Simulation summary

Compound & Symmetry & Functional & Alloy formation enthalpy from the Cmme parent compounds LiAgS and LiAuS [meV atom⁻¹] \\
\hline
AgAuLi₂S₂ & C2/m, No. 12 & RPA@r²SCAN & -13.99 \\